DFT results

Y3Pt7Si4 (C2/m)
functional: r²SCAN
interband ε2 at 0.5 eV: 44
interband ε2 at 0.75 eV: 46
interband ε2 at 1 eV: 36
interband ε2 at 1.25 eV: 27
interband ε2 at 1.5 eV: 19
interband ε2 at 2 eV: 15

hexagonal Cr4GaC2As (P-6m2)
functional: r²SCAN
interband ε2 at 0.5 eV: 25
interband ε2 at 0.75 eV: 29
interband ε2 at 1 eV: 28
interband ε2 at 1.25 eV: 30
interband ε2 at 1.5 eV: 27
interband ε2 at 2 eV: 25

tetragonal Mg3Bi (I4/mmm)
functional: r²SCAN
interband ε2 at 3 eV: 15
interband ε2 at 5 eV: 2.6

tetragonal CaAuZnSi2 (I-4m2)
functional: r²SCAN
interband ε2 at 3 eV: 23
interband ε2 at 5 eV: 6.6

RhGa2Al (Cmcm)
functional: r²SCAN
interband ε2 at 0.5 eV: 37
interband ε2 at 0.75 eV: 18
interband ε2 at 1 eV: 18
interband ε2 at 1.25 eV: 23
interband ε2 at 1.5 eV: 24
interband ε2 at 2 eV: 22

hexagonal Ti4SnC2Bi (P-6m2)
functional: r²SCAN
interband ε2 at 3 eV: 14
interband ε2 at 5 eV: 14

tetragonal LaY2Ni2B2N3 (I4/mmm)
functional: r²SCAN
interband ε2 at 0.5 eV: 27
interband ε2 at 0.75 eV: 13
interband ε2 at 1 eV: 11
interband ε2 at 1.25 eV: 7.2
interband ε2 at 1.5 eV: 5.7
interband ε2 at 2 eV: 4.2

orthorhombic Ti3BiN (Cmcm)
functional: r²SCAN
interband ε2 at 0.5 eV: 54
interband ε2 at 0.75 eV: 58
interband ε2 at 1 eV: 40
interband ε2 at 1.25 eV: 28
interband ε2 at 1.5 eV: 24
interband ε2 at 2 eV: 16